DFT results

| formula | symmetry | case | theory | remark | result |
|---|---|---|---|---|---|
| Sc3Hf2TiC4 | P-3m1 | - | r2SCAN | - | density 6.55 g/cm³; energy above competing phases 10 meV/atom; cohesive energy 6.81 eV/atom; states at Fermi level 0.37 per eV per atom |
| Sc3Zr6C8 | P-31m | - | r2SCAN | the magnetic order is undecided | net moment 0.05 μB/atom |
| Hf4CuAu3 | Pmm2 | (011) surface | PBEsol | - | surface energy 1.86 J/m2 |
| Ca4Nb2O9 | P21/c | - | r2SCAN | - | volume 12.8 Å³/atom |